Simulation summary

gaseous HfOBr, name: bromooxohafnium / G0W0@ωB97X-D3(BJ)//ωB97X-D3(BJ) (remark: not checked against measurements) / binding energy of occupied level 7 (counted from the highest, with levels of like energy grouped): 23.5 eV / binding energy of occupied level 8 (counted from the highest, with levels of like energy grouped): 26.5 eV
gaseous SiClBrI2, name: bromochlorodiiodosilane / G0W0@ωB97X-D3(BJ)//ωB97X-D3(BJ) / binding energy of occupied level 7 (counted from the highest, with levels of like energy grouped): 12.2 eV / binding energy of occupied level 8 (counted from the highest, with levels of like energy grouped): 13.7 eV / binding energy of occupied level 9 (counted from the highest, with levels of like energy grouped): 14.3 eV / binding energy of occupied level 10 (counted from the highest, with levels of like energy grouped): 17.2 eV
gaseous VCl3(NHMe), name: trichloro(methylamido)vanadium / G0W0@ωB97X-D3(BJ)//ωB97X-D3(BJ) (remark: not checked against measurements) / binding energy of occupied level 7 (counted from the highest, with levels of like energy grouped): 12.3 eV / binding energy of occupied level 8 (counted from the highest, with levels of like energy grouped): 12.5 eV / binding energy of occupied level 9 (counted from the highest, with levels of like energy grouped): 12.6 eV / binding energy of occupied level 10 (counted from the highest, with levels of like energy grouped): 12.6 eV / binding energy of occupied level 11 (counted from the highest, with levels of like energy grouped): 12.9 eV / binding energy of occupied level 12 (counted from the highest, with levels of like energy grouped): 13.4 eV
gaseous Sn(OtBu)3, name: tris(tert-butoxo)tin / G0W0@ωB97X-D3(BJ)//ωB97X-D3(BJ) (remark: not checked against measurements) / binding energy of occupied level 7 (counted from the highest, with levels of like energy grouped): 11.2 eV / binding energy of occupied level 8 (counted from the highest, with levels of like energy grouped): 12.3 eV / binding energy of occupied level 9 (counted from the highest, with levels of like energy grouped): 12.6 eV / binding energy of occupied level 10 (counted from the highest, with levels of like energy grouped): 13.0 eV / binding energy of occupied level 11 (counted from the highest, with levels of like energy grouped): 13.0 eV / binding energy of occupied level 12 (counted from the highest, with levels of like energy grouped): 13.5 eV
gaseous SiMe2F(NHSiMe3), name: fluorodimethyl(trimethylsilylamino)silane / G0W0@ωB97X-D3(BJ)//ωB97X-D3(BJ) / binding energy of occupied level 7 (counted from the highest, with levels of like energy grouped): 13.6 eV / binding energy of occupied level 8 (counted from the highest, with levels of like energy grouped): 13.9 eV / binding energy of occupied level 9 (counted from the highest, with levels of like energy grouped): 13.9 eV / binding energy of occupied level 10 (counted from the highest, with levels of like energy grouped): 14.2 eV / binding energy of occupied level 11 (counted from the highest, with levels of like energy grouped): 14.4 eV / binding energy of occupied level 12 (counted from the highest, with levels of like energy grouped): 14.6 eV
gaseous Co(OMe), name: methoxocobalt / G0W0@ωB97X-D3(BJ)//ωB97X-D3(BJ) (remark: not checked against measurements; a ground state's spin is unsure; spin-contaminated) / binding energy of occupied level 7 (counted from the highest, with levels of like energy grouped): 10.4 eV / binding energy of occupied level 8 (counted from the highest, with levels of like energy grouped): 10.9 eV / binding energy of occupied level 9 (counted from the highest, with levels of like energy grouped): 11.2 eV / binding energy of occupied level 10 (counted from the highest, with levels of like energy grouped): 11.9 eV / binding energy of occupied level 11 (counted from the highest, with levels of like energy grouped): 14.1 eV / binding energy of occupied level 12 (counted from the highest, with levels of like energy grouped): 14.3 eV
gaseous InF(OH), name: fluoro(hydroxo)indium / G0W0@ωB97X-D3(BJ)//ωB97X-D3(BJ) (remark: not checked against measurements) / binding energy of occupied level 7 (counted from the highest, with levels of like energy grouped): 14.5 eV / binding energy of occupied level 8 (counted from the highest, with levels of like energy grouped): 16.3 eV / binding energy of occupied level 9 (counted from the highest, with levels of like energy grouped): 25.4 eV / binding energy of occupied level 10 (counted from the highest, with levels of like energy grouped): 25.7 eV / binding energy of occupied level 11 (counted from the highest, with levels of like energy grouped): 30.2 eV / binding energy of occupied level 12 (counted from the highest, with levels of like energy grouped): 34.3 eV
gaseous IrOF3, name: trifluorooxoiridium / G0W0@ωB97X-D3(BJ)//ωB97X-D3(BJ) (remark: not checked against measurements) / binding energy of occupied level 7 (counted from the highest, with levels of like energy grouped): 17.0 eV / binding energy of occupied level 8 (counted from the highest, with levels of like energy grouped): 17.9 eV / binding energy of occupied level 9 (counted from the highest, with levels of like energy grouped): 18.7 eV / binding energy of occupied level 10 (counted from the highest, with levels of like energy grouped): 19.1 eV / binding energy of occupied level 11 (counted from the highest, with levels of like energy grouped): 32.5 eV / binding energy of occupied level 12 (counted from the highest, with levels of like energy grouped): 36.5 eV
gaseous HfCl(OH)2, name: chlorodihydroxohafnium / G0W0@ωB97X-D3(BJ)//ωB97X-D3(BJ) (remark: not checked against measurements) / binding energy of occupied level 7 (counted from the highest, with levels of like energy grouped): 13.0 eV / binding energy of occupied level 8 (counted from the highest, with levels of like energy grouped): 17.0 eV / binding energy of occupied level 9 (counted from the highest, with levels of like energy grouped): 17.7 eV / binding energy of occupied level 10 (counted from the highest, with levels of like energy grouped): 24.0 eV / binding energy of occupied level 11 (counted from the highest, with levels of like energy grouped): 30.1 eV / binding energy of occupied level 12 (counted from the highest, with levels of like energy grouped): 30.6 eV
gaseous LaH(NEtMe)2, name: bis(ethylmethylamido)hydridolanthanum / G0W0@ωB97X-D3(BJ)//ωB97X-D3(BJ) (remark: not checked against measurements) / binding energy of occupied level 7 (counted from the highest, with levels of like energy grouped): 12.7 eV / binding energy of occupied level 8 (counted from the highest, with levels of like energy grouped): 13.3 eV / binding energy of occupied level 9 (counted from the highest, with levels of like energy grouped): 13.7 eV / binding energy of occupied level 10 (counted from the highest, with levels of like energy grouped): 14.3 eV / binding energy of occupied level 11 (counted from the highest, with levels of like energy grouped): 14.4 eV / binding energy of occupied level 12 (counted from the highest, with levels of like energy grouped): 14.8 eV
gaseous Ru(allyl)(CO), name: (allyl)(carbonyl)ruthenium / G0W0@ωB97X-D3(BJ)//ωB97X-D3(BJ) (remark: not checked against measurements) / binding energy of occupied level 7 (counted from the highest, with levels of like energy grouped): 9.4 eV / binding energy of occupied level 8 (counted from the highest, with levels of like energy grouped): 9.6 eV / binding energy of occupied level 9 (counted from the highest, with levels of like energy grouped): 11.3 eV / binding energy of occupied level 10 (counted from the highest, with levels of like energy grouped): 13.4 eV / binding energy of occupied level 11 (counted from the highest, with levels of like energy grouped): 13.6 eV / binding energy of occupied level 12 (counted from the highest, with levels of like energy grouped): 14.7 eV
gaseous AsMe2(SMe), name: (methanethiolato)dimethylarsine / G0W0@ωB97X-D3(BJ)//ωB97X-D3(BJ) / binding energy of occupied level 7 (counted from the highest, with levels of like energy grouped): 14.7 eV / binding energy of occupied level 8 (counted from the highest, with levels of like energy grouped): 14.9 eV / binding energy of occupied level 9 (counted from the highest, with levels of like energy grouped): 17.5 eV